First-principles data

KC3O4N3 (C2/m) by r²SCAN -> shear modulus of elasticity 8.6 GPa, E-modulus 22.9 GPa, Poisson's ratio 0.33, density 2.17 g cm⁻³, bulk modulus (K) 15.1 GPa, universal elastic anisotropy index 6.4
Tb2Al (Pnma) by r²SCAN -> shear modulus of elasticity 29.8 GPa, E-modulus 75.9 GPa, Poisson's ratio 0.28, density 7.19 g cm⁻³, bulk modulus (K) 56.1 GPa, universal elastic anisotropy index 0.43
Ba5Bi2O2 (P4/mmm) by r²SCAN+rVV10 -> shear modulus of elasticity 17.4 GPa, E-modulus 45.6 GPa, Poisson's ratio 0.31, density 6.19 g cm⁻³, bulk modulus (K) 40.3 GPa, universal elastic anisotropy index 1.7
MgPd7Si2 (I4/mmm) by r²SCAN -> shear modulus of elasticity 56.6 GPa, E-modulus 152 GPa, Poisson's ratio 0.34, density 8.99 g cm⁻³, bulk modulus (K) 160 GPa, universal elastic anisotropy index 0.49